We ran PBE0-D3(BJ)//ωB97X-D3(BJ) on MoI4 + CH3CH(CH3)OH → Mo(CH3CH(CH3)O)I3 + HI (protonolysis, gas phase) (remark: the same calculation in ωB97M-V missed its lab check on activation energies; the saddle lies below the separated products) and found that its activation enthalpy at 298 K (from separated reactants, triplet path) is 14.5 kJ/mol.
We ran RPBE at r2SCAN's lattice on Al on In's site next to Mo on In's site in bixbyite In2O3 (Ia-3) (charge +3, C1 symmetry) (remark: the structure may be metastable in r2SCAN; further local modes may be missing) and found that its bond length Al-O (the shortest at the defect) is 1.888 Å.